Computed values

Within r²SCAN, an O atom (bonded to 3 In and 1 Ga; 3.50 Å from the defect) at an O vacancy (charge +2; the missing O was bonded to 3 In; nearest metals In at 2.3 Å, In at 2.4 Å, In at 2.5 Å, In at 2.8 Å and Ga at 3.7 Å) in amorphous indium gallium oxide with an atomic In:Ga ratio of 3:1 (remark: not checked against measurements; a learned potential made the glass; without the cell's charged background, about 0.2 eV higher per unit of positive charge; with the core hole its sign may differ) is found to have an initial-state O 1s binding-energy shift (relative to its element's mean in the defect-free film) of 0.40 eV and an initial-state O 1s binding-energy shift (relative to the same atom without the defect) of 0.15 eV.
the aqueous oxidation of the Ge-H bond of GeH(GeH3)2-H (a cluster model of germanium) by peracetic acid with HF (3 additional explicit water molecules, 1 M preassociated etchant, single-step oxidation) was studied in PBE0-D3(BJ)/SMD//B3LYP-D4 (remark: this method missed its lab check; the change with temperature is unreliable; B3LYP-D4 and ωB97M-V disagree, so the saddle may be misplaced; ωB97M-V's barriers for Ge and SiGe are far above those from measured etch rates), where its log10 of the Eyring rate per bond in s⁻¹ (80 °C, 1 mol/L of preassociated etchant) equals -2.1.
the aqueous conversion of [SnCl(H2O)3]⁺ (seesaw, singlet) to [SnCl(H2O)2]⁺ (trigonal pyramidal, singlet) (stoichiometry completed with H₂O(l)) was studied in LC-ωPBE-D3(BJ)/SMD//B3LYP-D4 with no outer waters (remark: not checked against measurements), where its standard Gibbs energy change at 25 °C equals 2.5 kJ/mol.
Within LAK on r2SCAN geometries, a Zn atom (bonded to 3 O and 1 H; to 4 O without the defect; 1.70 Å from the defect) at interstitial H (charge -1; as H on metal; nearest metals Zn at 1.7 Å, Zn at 1.7 Å, Ga at 2.6 Å, Zn at 2.7 Å and Ga at 3.0 Å) in amorphous In-Ga-Zn oxide (In:Ga:Zn = 1:3:6) (remark: such values missed their lab check; a learned potential made the glass; usually not the lowest form at this charge; the sign means little, as η is near 1) is found to have a quadrupole coupling C_Q of ⁶⁷Zn of -18.8 MHz.
Within PBEsol, C interstitial at the 53° asymmetric GB (12 -10 -2 3)/(-4 -6 10 13) in hcp Ru (rank 50 among 123 sites, lowest MLIP energy first, solute density 0.77 nm⁻²) (remark: not checked against measurements) is found to have a segregation energy from its most stable site in bulk Ru (negative if bound) of -0.47 eV.
A C atom (in C2H6Al; bonded to 3 H and Al; one of 2 alike) of reacted AlMe3 (split into C2H6Al (on O) and CH3 (on Si)) on amorphous SiO2 bearing 4.1 silicon-bound CH3 groups per square nanometer (adsorbate coverage of 0.69 per nm²) was studied in HSE06 ΔSCF on r2SCAN+rVV10 geometries (remark: not checked against measurements; one small patch, and a learned potential made the glass; other products may be lower), where its core-level C 1s binding-energy shift (relative to C bonded to 3 H and Al in gaseous AlMe3) equals -0.48 eV.
Within B2GP-PLYP-D3(BJ)//ωB97X-D3(BJ), the gas-phase dissociative electron attachment e⁻ + MoO2 → MoO⁻ + O (remark: not checked against measurements; a ground state's spin is unsure) is found to have a thermochemical threshold energy at 0 K of 5.59 eV.
An In atom (neighbours O at 2.01, 2.10, 2.14, 2.21, 2.39 and 2.51 Å; nearest metal Ga at 2.96 Å; 2.54 Å from the defect) at interstitial H (charge +1; as a hydroxyl; nearest metals Zn at 2.3 Å, In at 2.5 Å, Zn at 2.6 Å, In at 2.6 Å and In at 2.8 Å) in amorphous In-Ga-Zn oxide (In:Ga:Zn = 2:2:1) was studied in r2SCAN ΔSCF (remark: not checked against measurements; a learned potential made the glass; without the cell's charged background, about 0.2 eV higher per unit of positive charge), where its core-level In 3d binding-energy shift (relative to its element's mean in the defect-free film) equals -0.19 eV.